First-principles data

formula & symmetry & method & result \\
\hline
TlCo$_{2}$PaO$_{6}$ & Cmcm & r2SCAN+U & occupation n_6s per Tl atom 1.9; centre of gravity of the occupied Tl 6s states with respect to the top of the valence band -3.11 eV; occupation n_6p per Tl atom 0.5; centre of gravity of the occupied Tl 6p states with respect to the top of the valence band -2.38 eV; occupation n_3d per Co atom 6.8; centre of gravity of the occupied Co 3d states with respect to the top of the valence band -4.11 eV \\
C$_{12}$H$_{8}$CdN$_{10}$S$_{2}$ & Aea2 & r2SCAN+rVV10 & electron effective mass along a 1.8 mₑ; electron effective mass m$_{e}$* along the c direction 1.8 mₑ \\